Computed values

Sn2NiF6 (space group P-3), sheet, 1 layer by PBEsol+DMFT => largest lasting moment of a d shell in the paramagnet 1.931 μB, largest instantaneous moment of a d shell 1.949 μB
Ta3Ru2Al (space group P4/mmm, no. 123), neutral ruthenium vacancy defect, pure-element reservoirs, 24-atom supercell by DFT (r2SCAN) => formation energy 2.47 eV